{"formula": "monoclinic Ag16Hg8Ge7TcO32", "sg": "P2", "xc": "HSE06", "computed band gap [eV]": 0.00}
{"formula": "triclinic Y16MnW7O48 (yttrium manganese tungsten oxide)", "sg": "P1", "xc": "HSE06", "computed band gap [eV]": 1.97}
{"formula": "Pt2ZrAl", "sg": "P63/mmc", "case": "no spin", "xc": "r2SCAN", "computed band gap [eV]": 0.00}
{"formula": "Pt4Cu3", "sg": "R3", "xc": "r2SCAN+rVV10", "computed band gap [eV]": 0.00}